compound	symmetry	system	functional	remark	result	experimental value
ZnY2SnN4	I-42m	-	DFT-PBEsol	-	volume 15.5 Å³ per atom	-
orthorhombic Sn₅C₄O	Immm, no. 71	(001) biaxial strain, ε_∥ = +3%, ε_⊥ = 0	MACE-MPA-0 (machine-learned potential)	-	energy relative to the unstrained cell 27.53 meV/atom; mean in-plane stress, positive in tension 9.773 GPa	-
hexagonal lutetium bromide	P6₃/m, no. 176	-	DFT-PBEsol	-	density 5.381 g/cm³; mean distance to the nearest neighbour 2.760 Å; lattice constant a 8.982 Å; lattice constant c 3.663 Å; mean distance from the Lu site to its 9 nearest neighbours 3.081 Å	LuBr3 (rhombohedral, R-3): density = 5.17 g/cm³
monoclinic Zr₄RuSi₄	C2/m, no. 12	-	DFT-PBEsol	-	formation energy -1.00 eV per atom	-
triclinic PbCd₂ZnSe₄	P1, no. 1	-	LC-ωPBE	-	calculated band gap 5.94 eV	-
monoclinic Cd₅BeS₃Te₃	Cm, no. 8	-3.6% (001) biaxial strain	DFT-PBEsol	-	hole mass (harmonic mean over directions) 0.259 m_e; energy relative to the unstrained cell 16.27 meV/atom; mean in-plane stress, positive in tension -2.719 GPa	-
orthorhombic TlVF₈	Amm2, no. 38	-1% uniaxial strain parallel to [001]	DFT-PBEsol	doubtful	hole mass (harmonic mean over directions) 0.881 m_e	-
VMnCoCu	Pmmm	-	DFT-PBEsol	doubtful; without LO-TO splitting	highest zone-center phonon frequency 301 cm⁻¹	-
rhombohedral V₄Mn	R3̄m, no. 166	-	RPA@r2SCAN	-	formation energy -0.13 eV per atom	-
Hf3Zr3GeSi2	P-62m	-	DFT-HSE06	-	volume 19.5 Å³ per atom	-
monoclinic MgAgAlSe₃	Cm, no. 8	-	DFT-PBEsol	-	calculated band gap 0.73 eV	-
tetragonal Ca₂CuAgNiO₂S₂	I4̄m2, no. 119	-	DFT-r2SCAN	-	density of states within about 0.2 eV of the Fermi level 0.240 states/eV per atom; spin polarisation near the Fermi level -76.35 %; largest spin moment on one atom 1.222 μB	-
LiNbIrTl	F-43m	-	DFT-r2SCAN	-	lowest optical phonon at the zone centre (negative if imaginary) 146.1 cm⁻¹	-
rhombohedral Zn₂SnSiO₆	R3, no. 146	at the lattice parameters of Zn₂SnGeO₆	vdW-DF	-	mean electron effective mass 0.18 electron masses	-
tetragonal Pb₄SeSTe₂	I4̄, no. 82	-	DFT-PBEsol	doubtful	hole mass (harmonic mean over directions) 0.498 m_e	-
hexagonal YAlCO	P6₃mc, no. 186	-	AM05	-	formation energy -1.61 eV per atom	-